Calculated properties

According to LDA (VWN), a film with its surfaces parallel to the (0001) planes of CuPt$_{2}$ (about 13 Å thick, with Ni for the outermost Pt) has a near-E$_{F}$ spin polarization of -61.37 % and a maximum local spin moment of 0.623 μB.